Simulation summary

When the elementary step CH$_{2}$CH$_{2}$CH$_{2}$C* + * → CHCH$_{2}$CH$_{2}$C* + H* on Ir(111) is calculated with RPBE//rev-vdW-DF2, the activation energy (E$_{a}$) relative to the adsorbed reactant state is 0.62 eV.